DFT results

1. WAs2 (space group C2/m), -2.4% biaxial strain in the (010) plane: PET-OMat-S (machine-learned potential) ΔE vs. the undeformed cell 17.67 meV per atom, half-trace of the in-plane stress tensor (compression negative) -6.861 GPa
2. AgAl₂CuNi₂ (space group Amm2, no. 38), +1.2% (001) biaxial strain: PET-MAD-S 1.6 (machine-learned potential) ΔE vs. the undeformed cell 3.356 meV per atom, half-trace of the in-plane stress tensor (compression negative) 2.914 GPa
3. AlInN₅Sc₃ (space group R3m, no. 160), ε_biax = +3% in the (0001) plane, all other strains zero: PET-OMat-S+D3(BJ) (machine-learned potential) ΔE vs. the undeformed cell 29.30 meV per atom, half-trace of the in-plane stress tensor (compression negative) 13.51 GPa
4. Ba₂Cu₂LaO₇Tl (space group Pmm2, no. 25), uniaxial [001] strain of +1%, laterally clamped: r2SCAN meta-GGA ΔE vs. the undeformed cell 0.652 meV per atom, uniaxial stress (tension positive) 1.765 GPa